DFT results

Within HISS, AgCu4Rh (space group F-43m, No. 216) is found to have a compression modulus of 139 GPa. Within DFT-PBEsol, Na2LiPSe4 (space group I-4) (remark: doubtful: the cell is unstable against strain in DFT) is found to have an elastic stiffness c11 of 44.95 GPa, an elastic stiffness c12 of 17.78 GPa, an elastic stiffness c13 of 18.74 GPa, an elastic stiffness c33 of 27.61 GPa and an elastic stiffness c44 of 11.59 GPa. AlO3Ti (space group R-3, No. 148) was studied in DFT-PBEsol, where its frequency of the lowest Γ-point optical mode (negative values denote imaginary frequencies) equals 56.24 cm⁻¹. Rh3Cd2Sb (space group P-3m1) was studied in r²SCAN-L (remark: doubtful: it includes the strain energy of another functional's geometry), where its ΔHf equals -0.2 eV/atom. Within DFT-HSE06, ScZr2Zn (space group I-4m2) is found to have a volume of 21 Å3/atom. Br6LiRb2Rh (space group P-3m1, No. 164) (+2% uniaxial strain along [11-20]) was studied in DFT-PBEsol, where its static εr equals 9. MoO12Y6 (space group R-3, No. 148) (+4.5% shear strain between [11-20] and [1-100]) was studied in DFT-r2SCAN, where its energy difference ΔE with respect to the unstrained lattice equals 5.218 meV per atom and its σ_shear equals 2.765 GPa. Ag3Zr (space group P6_3/mmc, No. 194) was studied in optB86b-vdW, where its ΔHf equals 0.0 eV/atom. Within DFT-PBEsol, Au2Ba2Na2SeTe3 (space group P1, No. 1) is found to have a GH of 8.48 GPa, an E_Hill of 22.89 GPa, a maximum zone-centre phonon frequency ω_max of the modelled cell of 223.5 cm⁻¹, a ΔH_mix relative to NaAuBaSe2 (P2/c) and NaAuBaTe2 (P2/c) of 3.287 meV per atom, a Poisson's ratio (Hill) of 0.350 and a longitudinal sound velocity vl (polycrystalline) of 2.496 km/s. Cd5S3SeTe2Zn (space group Cm, No. 8) was studied in DFT-r2SCAN, where its volume equals 28 Å3/atom. SnSiGe2 (space group P3m1) was studied in DFT-r2SCAN, where its density of states N(E) averaged over approximately EF ± 0.2 eV equals 0.046 states/eV per atom. C2Ta3 (space group P-3m1, No. 164) was studied in DFT-PBEsol, where its ρλ along the c-axis equals 16.33 10⁻¹⁶ Ω m². YIn2BiSeS3 (space group Pm) was studied in r²SCAN+rVV10, where its ΔHf equals -1.0 eV/atom. Within DFT-r2SCAN, C2Ti3 (space group R-3c, No. 167) is found to have a ρab (phonon-limited, 300 K) of 56.00 micro-ohm cm, a c-axis electron-phonon resistivity at 300 K of 85.31 micro-ohm cm, an electron-phonon coupling constant λ of 0.512 and an electron MFP at 300 K of 2.862 nm. Within r²SCAN+D3(BJ), BrILu2S2 (space group Pmm2, No. 25) is found to have a volume of 30 Å3/atom. CuGdGe2Mn (space group I-4m2, No. 119) was studied in r²SCAN+SOC, where its net spin moment equals 2.2 μB/atom. Be2Ge2PBiAs2 (space group C2) was studied in DFT-PBEsol, where its ΔHf equals -0.1 eV/atom. Within DFT-r2SCAN, CoCu5 (space group P4/mmm, No. 123) (+0.75% uniaxial strain along [001]) is found to have a density of states N(E) averaged over approximately EF ± 0.2 eV of 0.391 states/eV per atom, a spin polarization ratio near the Fermi energy of -32.38 %, a largest on-site spin moment of 1.950 μ_B, an energy difference ΔE with respect to the unstrained lattice of 0.237 meV per atom and a σ (uniaxial, tension positive) of 0.916 GPa. HgSe4SiTl2 (space group I-42m, No. 121) (+3% biaxial strain in the (100) plane) was studied in MN12-SX, where its calculated energy band gap equals 1.9 eV. Within MS0, TiWAl (space group I4mm) is found to have a ΔHf of -0.1 eV/atom. Ge2As2O (space group Cmc21) was studied in DFT-r2SCAN, where its volume equals 22 Å3/atom. Within DD-r²SCANH, InAl2N3 (space group I-4m2) (+3% uniaxial strain along [110], other dimensions held) is found to have a calculated energy band gap of 3.2 eV. Ta3TiW2 (space group P4/mmm, No. 123) was studied in PET-OMat-S (machine-learned potential), where its elastic stiffness c44 equals 41.71 GPa, its Poisson's ratio (Hill) equals 0.382, its longitudinal sound velocity vl (polycrystalline) equals 4.063 km/s, its isotropic aggregate VS equals 1.773 km/s and its Debye temperature ΘD from the average sound velocity equals 230.4 K. Within HISS, GeMgO5Zn3 (space group Imm2, No. 44) is found to have a volume of 13 Å3/atom. Within optB86b-vdW, MoNTa (space group P4/nmm, No. 129) is found to have a calculated energy band gap of 0.0 eV. Mn3HgTe4 (space group P1) (-3% uniaxial strain along [010]) was studied in DFT-HSE06, where its net spin moment equals 0.0 μB/atom. Within DFT-PBEsol, Cu2O3SSc2 (space group Cm, No. 8) is found to have a CBM effective mass of 0.88 m0. Within DFT-r2SCAN, Ag4O3S3 (space group P1, No. 1) (+2% biaxial strain in the (100) plane) is found to have a frequency of the lowest Γ-point optical mode (negative values denote imaginary frequencies) of 78.00 cm⁻¹. Within DFT-r2SCAN, eta-N2Ti3 (remark: without LO-TO splitting) is found to have a highest phonon wavenumber at q = 0 (without LO–TO splitting) of 545 cm⁻¹. AuCu2SbSe4 (space group I-42m, No. 121) was studied in LAK (remark: doubtful: it includes the strain energy of another functional's geometry), where its ΔH_mix relative to Cu3SbSe4 (I-42m) and Au3SbSe4 (I-42m) equals -0.483 meV per atom. Zn2SiGePAs3 (space group P1) was studied in r²SCAN+D3(BJ)-ATM, where its volume equals 21 Å3/atom. Within PET-MAD-S 1.6 (machine-learned potential), AlPtTi6 (space group Pm-3, No. 200) is found to have a frequency of the lowest Γ-point optical mode (negative values denote imaginary frequencies) of 116.9 cm⁻¹.